surface reaction SiF3_ads → SiF2_ads + F_ads on single-crystal Rh(211) | harmonic transition-state theory on RPBE//rev-vdW-DF2 | log10 k_fwd (s⁻¹) at 200 °C: 2.6 | log10 k_fwd (s⁻¹) at 300 °C: 4.4 | log10 k_fwd (s⁻¹) at 400 °C: 5.6 | log10 of the reverse rate coefficient in s⁻¹ per surface site at 300 °C, for unit coverages of the reacting species: 7.9
cyclo[CH2CH2CH2CH2CH2]* → cyclo[CH2CH2CH2CH2CH]* + H* on Mo(110) | harmonic transition-state theory on RPBE//rev-vdW-DF2 (remark: the reactant is unbound in this method, so this means little) | log10 k_fwd (s⁻¹) at 200 °C: 3.6 | log10 k_fwd (s⁻¹) at 300 °C: 5.0 | log10 k_fwd (s⁻¹) at 400 °C: 6.0
the reaction cyclo[CH2CH2CH2CH2CH2]* → cyclo[CH2CH2CH2CH2CH]* + H* on Ir(211) | harmonic transition-state theory on RPBE//rev-vdW-DF2 (remark: the reactant is unbound in this method, so this means little) | log10 k_fwd (s⁻¹) at 200 °C: 5.9 | log10 k_fwd (s⁻¹) at 300 °C: 6.9 | log10 k_fwd (s⁻¹) at 400 °C: 7.6
elementary step N(CH3)2* → CH3NCH2* + H* on the Ni-terminated (100) surface of δ-Ni2Si (axes b < a < c) | harmonic transition-state theory on optB88-vdW//rev-vdW-DF2 (remark: the same calculation in rev-vdW-DF2 missed its lab check on barriers) | log10 k_fwd (s⁻¹) at 200 °C: 6.1 | log10 k_fwd (s⁻¹) at 300 °C: 7.5 | log10 k_fwd (s⁻¹) at 400 °C: 8.4 | log10 of the reverse rate coefficient in s⁻¹ per surface site at 300 °C, for unit coverages of the reacting species: 8.6
HCO* → CH* + O* step on the Si-terminated RhSi(011) slab (MnP prototype, axes b < a < c) | harmonic transition-state theory on optB88-vdW//rev-vdW-DF2 (remark: the same calculation in rev-vdW-DF2 missed its lab check on barriers) | log10 k_fwd (s⁻¹) at 200 °C: 1.3 | log10 k_fwd (s⁻¹) at 300 °C: 3.4 | log10 k_fwd (s⁻¹) at 400 °C: 4.9 | log10 of the reverse rate coefficient in s⁻¹ per surface site at 300 °C, for unit coverages of the reacting species: 8.6
the reaction CH2CC* → CHCC* + H* on Si-terminated NbSi2(10-12) | harmonic transition-state theory on RPBE//rev-vdW-DF2 | log10 k_fwd (s⁻¹) at 200 °C: 5.1 | log10 k_fwd (s⁻¹) at 300 °C: 6.5 | log10 k_fwd (s⁻¹) at 400 °C: 7.5
reaction Al(N(CH3)2)2(EtCp)* → Al(N(CH3)2)(EtCp)* + N(CH3)2* on Al/Ir-terminated IrAl(110) | harmonic transition-state theory on rev-vdW-DF2 (remark: this method missed its lab check on barriers) | log10 k_fwd (s⁻¹) at 200 °C: 1.9 | log10 k_fwd (s⁻¹) at 300 °C: 3.9 | log10 k_fwd (s⁻¹) at 400 °C: 5.3 | log10 of the reverse rate coefficient in s⁻¹ per surface site at 300 °C, for unit coverages of the reacting species: 3.0 | log10 of the reactive uptake coefficient per gas-surface collision at T = 300 °C: 0.0
surface reaction Ru(OH)_ads → RuO_ads + H_ads on single-crystal Ru(10-15) | harmonic transition-state theory on optB88-vdW//rev-vdW-DF2 (remark: the same calculation in rev-vdW-DF2 missed its lab check on barriers) | log10 k_fwd (s⁻¹) at 200 °C: 3.8 | log10 k_fwd (s⁻¹) at 300 °C: 5.5 | log10 k_fwd (s⁻¹) at 400 °C: 6.7 | log10 of the reverse rate coefficient in s⁻¹ per surface site at 300 °C, for unit coverages of the reacting species: 1.2
Ti(CH3)Cl* → TiCl* + CH3* on the Si-terminated C49-TiSi2(021) surface (a < c < b) | harmonic transition-state theory on optB88-vdW//rev-vdW-DF2 (remark: the same calculation in rev-vdW-DF2 missed its lab check on barriers; the barrier may be too low, as DFT didn't follow the whole path) | log10 k_fwd (s⁻¹) at 200 °C: 11.7 | log10 k_fwd (s⁻¹) at 300 °C: 11.8 | log10 k_fwd (s⁻¹) at 400 °C: 11.9 | log10 of the reverse rate coefficient in s⁻¹ per surface site at 300 °C, for unit coverages of the reacting species: 5.4
the reaction AlCpCl2* → AlCl2* + (Cp)* on Al-terminated Al3Ta(110) | harmonic transition-state theory on rev-vdW-DF2 (remark: this method missed its lab check on barriers; the saddle has no imaginary mode on a rigid slab) | log10 k_fwd (s⁻¹) at 200 °C: 6.5 | log10 k_fwd (s⁻¹) at 300 °C: 7.6 | log10 k_fwd (s⁻¹) at 400 °C: 8.4 | log10 of the reverse rate coefficient in s⁻¹ per surface site at 300 °C, for unit coverages of the reacting species: 10.6 | log10 of the reactive uptake coefficient per gas-surface collision at T = 300 °C: 0.0
NiAl(110), Al/Ni-terminated: C2H4* → 2 CH2* | harmonic transition-state theory on RPBE//rev-vdW-DF2 (remark: the reactant is unbound in this method, so this means little) | log10 k_fwd (s⁻¹) at 200 °C: -2.4 | log10 k_fwd (s⁻¹) at 300 °C: 0.2 | log10 k_fwd (s⁻¹) at 400 °C: 2.0
Al(CH3)3Br* + TiBr3* ⟶ Al(CH3)2Br* + Ti(CH3)Br3* step at the Al-terminated γ-TiAl (110) slab | harmonic transition-state theory on r²SCAN+rVV10//rev-vdW-DF2 (remark: the same calculation in rev-vdW-DF2 missed its lab check on barriers; the energy of spin polarization is rev-vdW-DF2's; the barrier may be too low, as DFT didn't follow the whole path; only an estimate, as no saddle converged; the slab's lower magnetic state isn't used) | base-10 logarithm of the per-site forward rate constant in s⁻¹ at 200 °C and unit coverages: 10.9 | base-10 logarithm of the per-site forward rate constant in s⁻¹ at 300 °C and unit coverages: 10.9 | base-10 logarithm of the per-site forward rate constant in s⁻¹ at 400 °C and unit coverages: 11.0